Computed values

## PbZn3Se2Te2 (Amm2)
GW (G0W0 from HSE06) results
calculated E$_g$ (direct): 2.357 eV

## Nb4ZnAlC2 (P-6m2)
PBEsol results
compression modulus: 176 GPa